DFT results

Compound & Space group & System & Theory & Result \\
\hline
ordered MgGeAs1.5P0.5 & C2, no. 5 & H_i & r²SCAN, against HSE06's band edges & donor ionisation energy (EC − ED) 0.62 eV; deepest defect transition level, from the nearer of the VBM and CBM 0.62 eV; acceptor transition level relative to the valence band maximum 1.15 eV; formation energy of interstitial H⁺ with the Fermi level at the valence band maximum 0.68 eV \\
BaAu2Zn2 & I4/mmm, no. 139 & - & r²SCAN+rVV10 & calculated density 9.83 g/cm^3; E_hull (compound itself excluded from the hull) 18 meV/atom; cohesive energy 3.16 eV atom⁻¹; total DOS at the Fermi energy 0.40 per eV per atom \\